First-principles data

When Al5Ni3PtIr (P4mm) (+1.2% biaxial strain parallel to (001)) is calculated with SevenNet-l3i5 (machine-learned potential), the volume per atom is 13.0 Å^3/atom.

When CuAlS2 (I-42d) is measured, the hole mass is 1.1 m_e (single crystal, heavy holes, topmost valence band V1, from exciton translation mass 1.0-1.3, exciton reflectivity analysis). When CuAlS2 (copper aluminum disulfide) (R-3m) is calculated with WC, the hole effective mass mh* harmonically averaged over directions is 0.702 m_0.